Relaxed structures from a DFT study of Mn on Al's site in YAl3N4 (Cm)

They can include metastable forms and reference structures, such as a clean host or a free molecule. Learned potentials proposed many of the starting structures, and made any amorphous part.

A periodic cell (Al26MnN36Y9, charge +4), relaxed in r2SCAN with forces of up to 0.26 eV/Å left:
72
Lattice="0 -9.8123 0 9.1326 0 5.0285 -8.6343 -4.9061 5.0669" pbc="T T T"
N 0.151 -4.909 1.316
N 0.194 -8.156 1.359
N 0.193 -1.659 1.357
Al 1.925 -8.205 1.953
Al 1.923 -1.611 1.956
Al 1.841 -4.906 2.093
Al -1.311 -8.074 2.404
Al -1.341 -4.908 2.41
Al -1.313 -1.74 2.403
N -1.148 -9.813 3.348
N 4.714 -4.908 3.426
N 4.655 -8.166 3.485
N -1.19 -6.522 3.456
N -1.192 -3.293 3.456
N 4.652 -1.647 3.483
N 1.088 -11.267 3.936
N -4.713 -9.812 3.93
N 1.085 -8.357 3.94
N 7.185 -9.811 3.966
N -4.618 -6.515 3.962
N 1.309 -4.907 3.985
N -4.618 -3.297 3.963
Mn 0.284 -9.814 4.414
Al -5.516 -4.906 4.442
Al 6.326 -4.907 4.429
Al 6.301 -8.169 4.463
Al 0.328 -6.446 4.545
Al 0.327 -3.372 4.544
Al 6.3 -1.644 4.464
Al -5.47 -11.542 4.59
Al -5.472 -8.082 4.59
Y -2.701 -9.812 5.019
Y 9.11 -9.815 5.039
Y 3.109 -8.188 5.049
Y -2.724 -6.492 5.05
Y 3.106 -11.43 5.053
Y 3.276 -4.907 5.072
Y -2.724 -3.318 5.052
N -0.236 -9.819 6.05
N 3.532 -9.81 6.321
N -2.646 -11.453 6.357
N -2.647 -8.17 6.357
N 3.373 -6.586 6.375
N -2.554 -4.907 6.447
N 3.374 -3.226 6.377
N 6.114 -8.155 6.514
N 0.108 -6.556 6.509
N -5.782 -4.908 6.513
N 6.031 -4.906 6.48
N 0.111 -3.258 6.509
N 6.111 -1.656 6.514
N -5.814 -11.462 6.567
N -5.813 -8.165 6.566
Al 5.228 -9.812 7.034
Al -0.967 -11.553 7.111
Al -0.972 -8.069 7.114
Al 5.078 -6.546 7.12
Al 5.079 -3.265 7.12
Al -0.865 -4.907 7.189
Al -4.068 -11.443 7.544
Al -4.07 -8.183 7.545
Al 1.917 -6.553 7.517
Al 1.917 -3.261 7.518
Al -4.025 -4.906 7.565
Al 2.687 -9.81 7.92
N 2.096 -11.46 8.524
N 2.095 -8.162 8.526
N 1.981 -4.907 8.481
N -1.426 -11.449 8.955
N -1.43 -8.173 8.957
Y 0.514 -11.436 10.038
Y 0.511 -8.192 10.038

A periodic cell (Al26MnN36Y9, charge +2, atomic moments summing to 1.9 μB), relaxed in r2SCAN with forces of up to 0.24 eV/Å left:
72
Lattice="0 -9.8123 0 9.1326 0 5.0285 -8.6343 -4.9061 5.0669" pbc="T T T"
N 0.175 -8.157 1.3
N 0.151 -4.912 1.308
N 0.172 -1.665 1.3
Al 1.862 -8.21 2.026
Al 1.86 -1.613 2.028
Al 1.835 -4.911 2.095
Al -1.286 -8.104 2.405
Al -1.332 -4.912 2.414
Al -1.289 -1.718 2.405
N -1.177 -9.817 3.36
N -1.193 -6.527 3.433
N 4.7 -4.912 3.423
N -1.192 -3.296 3.433
N 4.671 -8.179 3.475
N 4.672 -1.644 3.474
N 1.181 -11.358 3.939
N -4.724 -9.817 3.947
N 1.18 -8.275 3.938
N -4.606 -6.518 3.97
N 1.3 -4.91 3.972
N -4.606 -3.304 3.971
Mn 0.288 -9.815 4.439
Al 6.315 -8.173 4.447
Al 6.318 -4.911 4.417
Al 6.316 -1.648 4.447
Al 0.361 -6.511 4.498
Al -5.512 -4.912 4.47
Al 0.362 -3.31 4.498
Al -5.475 -11.558 4.608
Al -5.476 -8.077 4.608
Y -2.709 -9.816 5.045
Y -2.698 -6.504 5.044
Y -2.698 -3.318 5.045
Y 3.14 -11.434 5.052
Y 3.14 -8.199 5.053
Y 3.25 -4.913 5.061
N -0.255 -9.816 6.136
N 3.546 -9.818 6.347
N -2.663 -11.47 6.358
N -2.663 -8.164 6.359
N 3.379 -6.577 6.379
N -2.564 -4.911 6.437
N 3.377 -3.245 6.379
N 6.11 -8.159 6.507
N 0.103 -6.56 6.505
N -5.808 -4.912 6.518
N 6.034 -4.91 6.469
N 0.102 -3.262 6.507
N 6.107 -1.663 6.505
N -5.825 -11.47 6.575
N -5.826 -8.166 6.573
Al 5.241 -9.818 7.045
Al -0.951 -11.502 7.075
Al -0.953 -8.131 7.075
Al 5.085 -6.546 7.119
Al 5.083 -3.275 7.12
Al -0.861 -4.911 7.162
Al -4.077 -11.46 7.539
Al -4.078 -8.175 7.539
Al 1.911 -6.556 7.503
Al -4.045 -4.912 7.544
Al 1.909 -3.267 7.503
Al 2.69 -9.818 7.928
N 2.106 -11.475 8.526
N 2.105 -8.161 8.525
N 2.005 -4.912 8.467
N -1.432 -11.446 8.939
N -1.432 -8.186 8.941
N -1.441 -4.91 9.015
Y 0.505 -11.44 10.024
Y 0.505 -8.195 10.025
Y 0.489 -4.912 10.076

A periodic cell (Al26MnN36Y9, atomic moments summing to 3.7 μB), relaxed in r2SCAN with forces of up to 0.19 eV/Å left:
72
Lattice="0 -9.8123 0 9.1326 0 5.0285 -8.6343 -4.9061 5.0669" pbc="T T T"
N 0.163 -8.152 1.308
N 0.146 -4.907 1.341
N 0.161 -1.662 1.31
Al 1.863 -8.154 2.053
Al 1.853 -4.906 2.081
Al 1.861 -1.659 2.053
Al -1.315 -8.139 2.413
Al -1.341 -4.907 2.443
Al -1.317 -1.672 2.415
N -1.169 -9.812 3.339
N 4.704 -8.173 3.428
N -1.221 -6.535 3.439
N 4.711 -4.906 3.432
N -1.221 -3.278 3.438
N 4.703 -1.639 3.427
N 1.289 -8.091 3.916
N 1.289 -1.72 3.919
N -4.588 -9.812 3.972
N -4.625 -6.536 3.969
N 7.193 -6.55 3.96
N 1.287 -4.905 3.953
N -4.625 -3.277 3.97
N 7.193 -3.261 3.96
Mn 0.429 -9.812 4.42
Al -5.495 -11.444 4.482
Al -5.497 -8.18 4.483
Al 6.316 -8.179 4.464
Al 0.389 -6.512 4.474
Al -5.517 -4.907 4.48
Al 6.317 -4.906 4.463
Al 0.389 -3.301 4.474
Al 6.315 -1.633 4.463
Y -2.641 -9.815 5.029
Y 3.201 -8.17 5.035
Y 3.215 -4.908 5.036
Y 3.201 -1.646 5.035
Y -2.705 -13.083 5.062
Y -2.706 -6.542 5.062
N -2.56 -11.432 6.393
N 3.357 -9.814 6.378
N -2.562 -8.195 6.393
N 3.366 -6.543 6.382
N -2.567 -4.907 6.408
N 3.365 -3.273 6.383
N -5.799 -11.435 6.513
N -5.801 -8.188 6.513
N 6.032 -8.176 6.505
N 0.104 -6.541 6.522
N -5.821 -4.907 6.523
N 6.024 -4.906 6.5
N 0.104 -3.272 6.523
N 6.033 -1.636 6.504
N 0.101 -9.812 6.659
Al 5.063 -9.812 7.118
Al 5.067 -6.541 7.129
Al -0.862 -4.907 7.149
Al 5.066 -3.271 7.129
Al -0.862 -11.445 7.163
Al -0.863 -8.181 7.162
Al -4.042 -11.437 7.506
Al 1.882 -9.814 7.51
Al -4.043 -8.187 7.506
Al 1.89 -6.542 7.499
Al -4.053 -4.906 7.514
Al 1.889 -3.272 7.5
N 2.036 -11.452 8.485
N 2.035 -8.175 8.484
N 2.004 -4.907 8.483
N -1.432 -4.905 9.016
Y 0.51 -11.432 10.062
Y 0.51 -8.194 10.063
Y 0.5 -4.908 10.091

A periodic cell (Al26MnN36Y9, charge -2, atomic moments summing to 3.7 μB), relaxed in r2SCAN with forces of up to 0.17 eV/Å left:
72
Lattice="0 -9.8123 0 9.1326 0 5.0285 -8.6343 -4.9061 5.0669" pbc="T T T"
Y -0.043 -9.812 0.071
N 0.146 -8.124 1.341
N 0.116 -4.907 1.304
N 0.146 -1.687 1.342
Al 1.851 -8.14 2.106
Al 1.824 -4.905 2.055
Al 1.849 -1.669 2.107
Al -1.436 -8.107 2.314
Al -1.437 -1.703 2.314
Al -1.359 -4.906 2.433
N -1.833 -9.811 2.876
N 4.683 -8.171 3.383
N -1.255 -6.546 3.418
N 4.706 -4.907 3.422
N -1.255 -3.266 3.417
N 4.682 -1.641 3.382
N 1.38 -8.019 3.925
N 1.217 -4.903 3.911
N 1.374 -1.786 3.928
N -4.637 -6.523 3.955
N -4.638 -3.289 3.955
N -4.53 -9.811 4.103
Al 6.282 -8.152 4.427
Al 0.387 -6.543 4.435
Al 0.385 -3.266 4.436
Al 6.282 -1.663 4.425
Al -5.464 -11.425 4.502
Al -5.466 -8.199 4.503
Al -5.548 -4.907 4.491
Al 6.307 -4.907 4.459
Mn 0.723 -9.807 4.769
Y -2.722 -13.078 5.048
Y -2.452 -9.815 4.981
Y -2.721 -6.55 5.049
Y 3.137 -4.911 4.973
Y 3.263 -11.389 5.109
Y 3.266 -8.24 5.111
N -2.553 -11.434 6.38
N -2.553 -8.196 6.382
N 5.96 -8.026 6.357
N 3.305 -6.498 6.37
N -2.58 -4.908 6.391
N 3.302 -3.319 6.368
N 5.96 -1.789 6.355
N -5.814 -11.432 6.51
N -5.815 -8.191 6.511
N 0.084 -6.539 6.534
N -5.845 -4.906 6.511
N 6.007 -4.906 6.487
N 0.083 -3.275 6.534
N 3.572 -9.817 6.551
N 0.12 -9.814 6.792
Al 5.016 -6.504 7.085
Al 5.014 -3.309 7.084
Al -0.862 -11.443 7.174
Al 5.348 -9.813 7.225
Al -0.862 -8.184 7.173
Al -0.879 -4.907 7.154
Al -4.055 -11.43 7.475
Al 1.987 -9.814 7.531
Al -4.055 -8.197 7.476
Al 1.865 -6.531 7.505
Al -4.084 -4.906 7.488
Al 1.864 -3.283 7.506
N 2.067 -11.466 8.497
N 2.066 -8.162 8.498
N 1.95 -4.907 8.525
N -1.442 -11.45 9.013
N -1.441 -8.176 9.013
N -1.452 -4.907 9.017
Y 0.517 -11.443 10.04
Y 0.517 -8.181 10.042

A periodic cell (Al26MnN36Y9, charge -4, atomic moments summing to 1.4 μB), relaxed in r2SCAN with forces of up to 0.23 eV/Å left:
72
Lattice="0 -9.8123 0 9.1326 0 5.0285 -8.6343 -4.9061 5.0669" pbc="T T T"
Y -0.035 -9.812 0.048
N 0.122 -4.905 1.246
N 0.161 -8.12 1.308
N 0.163 -1.693 1.307
Al 1.861 -8.141 2.097
Al 1.799 -4.903 2.055
Al 1.861 -1.667 2.097
Al -3.754 -9.813 2.214
Al -1.424 -8.106 2.296
Al -1.424 -1.708 2.292
Al -1.355 -4.904 2.383
N -1.84 -9.814 2.8
N -1.251 -6.522 3.34
N -1.252 -3.287 3.342
N 4.664 -8.186 3.402
N 4.664 -1.627 3.403
N 4.652 -4.907 3.47
N 1.419 -8.052 3.896
N 1.158 -4.901 3.909
N 1.417 -1.751 3.898
N 7.163 -9.812 3.971
N -4.575 -6.526 3.972
N 7.168 -6.547 3.952
N -4.574 -3.286 3.972
N 7.167 -3.265 3.95
N -4.448 -9.813 4.12
Al 6.264 -8.143 4.441
Al 0.356 -6.636 4.408
Al 0.357 -3.171 4.41
Al 6.264 -1.67 4.44
Al -5.402 -11.405 4.513
Al -5.4 -8.221 4.514
Al -5.48 -4.906 4.516
Al 6.283 -4.906 4.459
Mn 0.577 -9.817 4.908
Y -2.237 -9.811 4.994
Y 3.072 -4.91 4.989
Y -2.636 -13.034 5.058
Y 3.242 -11.391 5.131
Y 3.241 -8.242 5.131
Y -2.634 -6.595 5.057
N -2.614 -11.417 6.437
N -2.615 -8.21 6.439
N 5.965 -8.009 6.352
N 3.314 -6.496 6.386
N -2.561 -4.907 6.381
N 3.313 -3.324 6.386
N 5.967 -1.807 6.351
N -5.824 -11.426 6.517
N -5.823 -8.196 6.515
N -5.823 -4.905 6.505
N 6.003 -4.907 6.475
N 3.618 -9.817 6.566
N 0.103 -6.513 6.616
N 0.101 -3.298 6.615
N 0.102 -9.811 6.981
Al -0.878 -11.435 7.139
Al -0.878 -8.188 7.139
Al 5.036 -6.503 7.089
Al 5.036 -3.312 7.088
Al -0.873 -4.906 7.186
Al -4.092 -11.426 7.501
Al 1.991 -9.815 7.507
Al -4.093 -8.2 7.501
Al 1.889 -6.53 7.54
Al -4.067 -4.907 7.485
Al 1.888 -3.287 7.539
N 2.131 -11.468 8.507
N 2.133 -8.163 8.507
N 2.016 -4.908 8.562
Y 0.521 -11.443 9.981
Y 0.521 -8.18 9.979

A periodic cell (Al26MnN36Y9, charge -3, atomic moments summing to 3.2 μB), relaxed in r2SCAN with forces of up to 0.26 eV/Å left:
72
Lattice="0 -9.8123 0 9.1326 0 5.0285 -8.6343 -4.9061 5.0669" pbc="T T T"
Y -0.035 -9.806 0.057
N 0.161 -8.121 1.334
N 0.112 -4.877 1.27
N 0.143 -1.683 1.324
Al 1.878 -8.123 2.088
Al 1.804 -4.894 2.053
Al 1.831 -1.658 2.122
Al -1.427 -8.104 2.317
Al -1.443 -1.71 2.295
Al -1.37 -4.877 2.398
N -1.841 -9.822 2.836
N -1.261 -6.495 3.335
N 4.688 -8.185 3.373
N 4.667 -4.93 3.447
N -1.262 -3.253 3.41
N 4.652 -1.639 3.414
N 1.468 -7.958 3.879
N 1.169 -4.885 3.903
N -4.627 -3.289 3.949
N 1.343 -1.728 3.939
N -4.588 -6.527 3.978
N 7.172 -0.007 3.96
N -4.487 -9.808 4.112
Al 6.279 -8.151 4.429
Al 0.356 -6.597 4.394
Al 0.379 -3.232 4.42
Al 6.266 -1.676 4.43
Al -5.442 -11.411 4.497
Al -5.429 -8.206 4.519
Al -5.517 -4.918 4.503
Al 6.286 -4.906 4.455
Mn 0.649 -9.65 4.833
Y -2.375 -9.784 4.989
Y -2.638 -6.625 5.048
Y 3.088 -4.94 4.979
Y 3.222 -11.39 5.122
Y 3.287 -8.249 5.128
Y -2.711 -3.293 5.051
N 5.962 -8.021 6.348
N -2.557 -11.444 6.376
N -2.637 -8.227 6.446
N 3.315 -6.51 6.397
N -2.574 -4.954 6.386
N 3.292 -3.335 6.363
N 5.963 -1.81 6.352
N -5.815 -11.417 6.486
N -5.837 -8.183 6.527
N -5.836 -4.903 6.507
N 5.997 -4.898 6.472
N 3.605 -9.84 6.567
N 0.088 -6.527 6.581
N 0.082 -3.286 6.559
N 0.114 -9.847 6.849
Al -0.885 -8.204 7.119
Al 5.036 -6.504 7.098
Al 5.008 -3.317 7.072
Al -0.875 -11.456 7.175
Al 5.369 -9.813 7.235
Al -0.88 -4.919 7.168
Al -4.063 -11.435 7.471
Al 1.996 -9.815 7.516
Al -4.109 -8.202 7.509
Al 1.867 -6.544 7.521
Al -4.079 -4.926 7.488
Al 1.872 -3.292 7.523
N 2.088 -11.471 8.5
N 2.108 -8.173 8.505
N 1.981 -4.918 8.54
N -1.454 -11.452 9.008
N -1.463 -8.181 9
Y 0.518 -11.431 10.026
Y 0.51 -8.165 9.993

A periodic cell (Al26MnN36Y9, charge -3, atomic moments summing to 4.2 μB), relaxed in r2SCAN with forces of up to 0.17 eV/Å left:
72
Lattice="0 -9.8123 0 9.1326 0 5.0285 -8.6343 -4.9061 5.0669" pbc="T T T"
Y -0.033 -9.806 0.069
N 0.115 -4.881 1.278
N 0.136 -1.688 1.333
N 0.155 -8.126 1.361
Al 1.875 -8.124 2.105
Al 1.812 -4.898 2.051
Al 1.838 -1.669 2.112
Al -1.441 -8.11 2.333
Al -1.464 -1.714 2.284
Al -1.372 -4.874 2.399
N -1.89 -9.832 2.812
N -1.257 -6.489 3.347
N 4.699 -8.182 3.369
N 4.675 -4.923 3.448
N -1.265 -3.254 3.401
N 4.661 -1.641 3.401
N 1.466 -7.953 3.908
N 1.181 -4.896 3.902
N 1.369 -1.781 3.922
N -4.595 -6.524 3.976
N -4.624 -3.288 3.957
N 7.18 -0.004 3.959
N -4.518 -9.807 4.105
Al 6.286 -8.148 4.429
Al 0.361 -6.571 4.403
Al 0.377 -3.251 4.415
Al 6.27 -1.672 4.422
Al -5.447 -11.417 4.506
Al -5.439 -8.199 4.521
Al -5.519 -4.913 4.504
Al 6.29 -4.904 4.46
Mn 0.704 -9.757 4.735
Y -2.41 -9.803 4.963
Y -2.645 -6.613 5.047
Y 3.096 -4.929 4.981
Y 3.247 -11.383 5.117
Y 3.303 -8.243 5.116
Y -2.705 -3.277 5.053
N 5.951 -8.013 6.344
N 5.936 -1.813 6.332
N -2.547 -11.432 6.384
N -2.615 -8.235 6.435
N 3.312 -6.503 6.395
N -2.57 -4.94 6.386
N 3.286 -3.326 6.37
N -5.811 -11.421 6.498
N -5.832 -8.184 6.522
N -5.838 -4.907 6.512
N 5.994 -4.896 6.473
N 0.084 -3.278 6.549
N 3.567 -9.824 6.567
N 0.089 -6.531 6.563
N 0.144 -9.823 6.862
Al -0.881 -8.201 7.139
Al 5.03 -6.498 7.097
Al 5 -3.316 7.078
Al -0.861 -11.435 7.181
Al 5.341 -9.815 7.223
Al -0.878 -4.914 7.165
Al -4.052 -11.429 7.473
Al -4.093 -8.205 7.501
Al 1.868 -6.535 7.524
Al -4.075 -4.923 7.487
Al 1.866 -3.29 7.524
Al 1.987 -9.815 7.555
N 2.082 -11.48 8.514
N 2.103 -8.157 8.512
N 1.975 -4.911 8.544
N -1.448 -11.446 9.016
N -1.459 -8.178 8.999
Y 0.515 -11.439 10.042
Y 0.511 -8.17 9.997

A periodic cell (Al26MnN36Y9, charge -1, atomic moments summing to 4.5 μB), relaxed in r2SCAN with forces of up to 0.12 eV/Å left:
72
Lattice="0 -9.8123 0 9.1326 0 5.0285 -8.6343 -4.9061 5.0669" pbc="T T T"
Y 0.013 -0.001 0.01
N 0.158 -8.155 1.321
N 0.149 -4.908 1.327
N 0.156 -1.659 1.321
Al 1.869 -8.142 2.067
Al 1.857 -4.906 2.066
Al 1.867 -1.668 2.067
Al -1.343 -8.167 2.416
Al -1.332 -4.906 2.442
Al -1.345 -1.644 2.416
N -1.323 -9.811 3.31
N 4.708 -8.18 3.417
N -1.219 -6.54 3.424
N 4.707 -4.906 3.428
N -1.219 -3.272 3.424
N 4.708 -1.632 3.416
N 1.375 -8.025 3.892
N 1.275 -4.905 3.93
N 1.372 -1.782 3.893
N -4.599 -9.812 3.978
N 7.181 -6.554 3.972
N -4.616 -6.535 3.966
N -4.617 -3.277 3.966
N 7.181 -3.258 3.974
Al 0.409 -6.526 4.44
Al 0.409 -3.285 4.44
Al -5.493 -11.444 4.485
Mn 0.438 -9.81 4.478
Al -5.493 -8.181 4.485
Al 6.307 -8.183 4.464
Al -5.512 -4.907 4.481
Al 6.31 -4.907 4.469
Al 6.307 -1.629 4.463
Y 3.217 -11.443 5.046
Y -2.653 -9.813 5.039
Y 3.218 -8.186 5.047
Y 3.186 -4.91 5.019
Y -2.69 -6.548 5.053
Y -2.691 -3.267 5.051
N -2.557 -11.449 6.402
N 3.365 -9.815 6.42
N -2.556 -8.178 6.403
N 3.36 -6.53 6.381
N -2.561 -4.907 6.397
N 3.358 -3.288 6.38
N -5.792 -11.432 6.496
N -5.792 -8.192 6.497
N 6.01 -8.16 6.476
N 0.104 -6.543 6.524
N -5.815 -4.906 6.509
N 6.028 -4.906 6.498
N 0.103 -3.27 6.524
N 6.008 -1.652 6.474
N 0.089 -9.813 6.752
Al 5.085 -9.812 7.134
Al 5.062 -6.536 7.119
Al -0.858 -4.907 7.148
Al 5.061 -3.276 7.119
Al -0.866 -11.44 7.179
Al -0.865 -8.185 7.18
Al -4.044 -11.445 7.502
Al 1.881 -9.814 7.531
Al -4.044 -8.18 7.502
Al 1.887 -6.541 7.497
Al -4.052 -4.906 7.5
Al 1.886 -3.273 7.497
N 2.036 -11.466 8.498
N 2.036 -8.161 8.498
N 2.006 -4.907 8.485
N -1.422 -4.905 9.019
Y 0.503 -11.442 10.067
Y 0.504 -8.185 10.067

A periodic cell (Al26MnN36Y9, charge +1, atomic moments summing to 2.9 μB), relaxed in r2SCAN with forces of up to 0.23 eV/Å left:
72
Lattice="0 -9.8123 0 9.1326 0 5.0285 -8.6343 -4.9061 5.0669" pbc="T T T"
N 0.161 -8.144 1.305
N 0.145 -4.887 1.347
N 0.16 -1.623 1.341
Al 1.869 -8.161 2.02
Al 1.868 -1.612 2.044
Al 1.85 -4.895 2.087
Al -1.305 -8.107 2.417
Al -1.342 -4.888 2.447
Al -1.309 -1.662 2.441
N -1.113 -9.762 3.417
N 4.703 -8.177 3.433
N -1.218 -6.515 3.441
N 4.718 -4.911 3.427
N 4.707 -1.649 3.431
N -1.209 -3.259 3.457
N 1.25 -8.167 3.899
N 1.248 -11.426 3.982
N -4.608 -9.811 3.969
N -4.641 -6.543 3.959
N 1.296 -4.894 3.966
N -4.64 -3.278 3.966
Al -5.504 -11.449 4.481
Mn 0.407 -9.799 4.486
Al -5.51 -8.181 4.477
Al 6.318 -8.184 4.464
Al 0.375 -6.506 4.473
Al -5.524 -4.913 4.467
Al 6.327 -4.913 4.453
Al 0.375 -3.296 4.514
Al 6.324 -1.639 4.456
Y -2.672 -9.831 5.039
Y 3.192 -8.179 5.025
Y -2.725 -6.556 5.05
Y 3.238 -4.909 5.048
Y 3.214 -1.636 5.045
Y -8.612 -8.167 5.057
Y -2.728 -3.294 5.058
N -2.565 -11.455 6.39
N 3.379 -9.808 6.369
N -2.561 -8.209 6.388
N 3.366 -6.561 6.371
N -2.563 -4.927 6.401
N 3.366 -3.264 6.383
N -5.808 -11.432 6.523
N 0.108 -9.868 6.52
N -5.816 -8.165 6.533
N 6.055 -8.177 6.517
N 0.109 -6.561 6.501
N -5.807 -4.898 6.521
N 6.029 -4.901 6.496
N 0.103 -3.295 6.521
N 6.052 -1.627 6.524
Al 5.075 -9.804 7.121
Al -0.865 -8.173 7.144
Al 5.067 -6.543 7.123
Al -0.862 -4.928 7.145
Al 5.066 -3.271 7.132
Al -0.871 -11.496 7.155
Al -4.042 -11.443 7.508
Al 1.914 -9.831 7.5
Al -4.042 -8.192 7.507
Al 1.89 -6.554 7.489
Al -4.036 -4.91 7.517
Al 1.888 -3.28 7.499
N 2.025 -11.454 8.473
N 2.01 -8.198 8.468
N 1.996 -4.92 8.473
N -1.429 -11.462 9.013
N -1.417 -8.181 9.009
N -1.434 -4.913 9.009
Y 0.494 -14.705 10.082
Y 0.516 -11.411 10.063

A periodic cell (Al26MnN36Y9, charge +3, atomic moments summing to 1 μB), relaxed in r2SCAN with forces of up to 0.17 eV/Å left:
72
Lattice="0 -9.8123 0 9.1326 0 5.0285 -8.6343 -4.9061 5.0669" pbc="T T T"
N 0.175 -8.155 1.307
N 0.154 -4.915 1.312
N 0.174 -1.67 1.307
Al 1.871 -8.214 1.996
Al 1.868 -1.615 2.005
Al 1.839 -4.912 2.096
Al -1.291 -8.097 2.4
Al -1.328 -4.912 2.412
Al -1.292 -1.728 2.401
N -1.158 -9.819 3.349
N -1.179 -6.531 3.443
N 4.71 -4.912 3.419
N -1.182 -3.296 3.443
N 4.668 -8.176 3.473
N 4.672 -1.649 3.468
N -4.721 -9.816 3.94
N 1.148 -11.32 3.961
N 1.147 -8.328 3.957
N -4.609 -6.517 3.97
N 1.311 -4.912 3.984
N -4.611 -3.304 3.97
Mn 0.29 -9.818 4.435
Al 6.324 -4.911 4.419
Al 6.31 -8.175 4.451
Al 0.35 -6.478 4.529
Al -5.515 -4.911 4.46
Al 0.357 -3.335 4.524
Al 6.312 -1.646 4.451
Al -5.472 -11.555 4.605
Al -5.476 -8.077 4.606
Y 3.138 -11.428 5.048
Y -2.702 -9.82 5.011
Y -2.703 -6.505 5.041
Y -2.704 -3.315 5.04
Y 3.133 -8.197 5.051
Y 3.269 -4.906 5.067
N -0.252 -9.819 6.095
N -2.656 -11.461 6.349
N 3.539 -9.812 6.334
N -2.655 -8.174 6.349
N 3.378 -6.579 6.377
N -2.564 -4.911 6.433
N 3.377 -3.236 6.378
N 6.112 -8.158 6.511
N 0.103 -6.559 6.508
N -5.808 -4.914 6.522
N 6.035 -4.909 6.476
N 0.102 -3.264 6.509
N 6.11 -1.663 6.508
N -5.825 -11.475 6.577
N -5.825 -8.163 6.574
Al 5.237 -9.817 7.033
Al -0.963 -11.535 7.091
Al -0.964 -8.1 7.093
Al 5.082 -6.547 7.12
Al 5.082 -3.27 7.121
Al -0.868 -4.91 7.17
Al -4.074 -11.455 7.537
Al -4.075 -8.181 7.535
Al 1.917 -6.555 7.51
Al -4.041 -4.912 7.547
Al 1.914 -3.264 7.507
Al 2.695 -9.814 7.925
N 2.106 -11.469 8.523
N 2.104 -8.162 8.524
N 1.999 -4.91 8.468
N -1.431 -11.45 8.942
N -1.431 -8.183 8.944
N -1.444 -4.909 9.017
Y 0.509 -11.432 10.024
Y 0.51 -8.208 10.026
Y 0.486 -4.913 10.082

A periodic cell (Al26MnN36Y9, charge +4), relaxed in r2SCAN with forces of up to 0.26 eV/Å left:
72
Lattice="0 -9.8123 0 9.1326 0 5.0285 -8.6343 -4.9061 5.0669" pbc="T T T"
Y 0.001 -6.545 0.003
Y 0.003 -3.271 0.001
N 0.142 -4.907 1.344
N 0.203 -8.195 1.366
N 0.199 -1.623 1.367
N 3.042 -9.811 1.952
Al 1.818 -4.908 2.116
Al 1.809 -8.046 2.213
Al 1.805 -1.772 2.213
Al -1.344 -4.909 2.447
Al -1.306 -8.198 2.465
Al -1.308 -1.619 2.469
Mn 4.619 -9.811 2.576
N -1.195 -9.814 3.449
N 4.814 -8.275 3.393
N -1.254 -6.555 3.445
N 4.689 -4.907 3.442
N -1.258 -3.266 3.45
N 4.818 -1.538 3.391
Al -5.447 -4.91 3.771
N -4.608 -6.556 3.88
N -4.616 -3.259 3.877
N -4.619 -9.814 3.966
N 1.293 -8.154 4.038
N 1.242 -4.908 3.969
N 1.289 -1.664 4.036
Al -5.534 -11.448 4.425
Al -5.531 -8.178 4.427
Al 0.4 -9.815 4.514
Al 6.456 -8.2 4.531
Al 0.361 -6.534 4.488
Al 6.313 -4.908 4.468
Al 0.358 -3.284 4.491
Al 6.455 -1.614 4.531
Y -2.682 -9.815 5.05
Y 3.262 -8.189 5.047
Y -2.744 -6.506 5.048
Y -2.756 -3.303 5.045
Y 3.257 -1.628 5.04
Y -8.492 -4.909 5.062
Y 3.165 -4.911 5.054
N -2.612 -11.498 6.397
N 3.333 -9.818 6.384
N -2.611 -8.131 6.395
N 3.375 -6.568 6.38
N 3.373 -3.251 6.376
N 0.045 -9.813 6.52
N 6.046 -8.211 6.458
N 0.037 -6.542 6.492
N 6.028 -4.907 6.473
N 0.039 -3.274 6.492
N 6.049 -1.608 6.459
N -5.816 -11.454 6.555
N -5.816 -8.174 6.557
N -2.666 -4.906 6.586
Al 5.132 -6.59 7.044
Al 5.13 -3.227 7.042
Al -0.89 -11.451 7.143
Al 5.064 -9.816 7.13
Al -0.89 -8.177 7.143
Al -0.745 -4.908 7.205
Al 1.816 -6.609 7.412
Al 1.816 -3.209 7.414
Al -4.09 -11.38 7.461
Al 1.828 -9.817 7.481
Al -4.088 -8.245 7.46
N 1.933 -4.91 8.299
N 1.972 -11.451 8.464
N 1.975 -8.182 8.462
N -1.45 -11.461 9.008
N -1.449 -8.166 9.008
N -1.324 -4.906 9.034
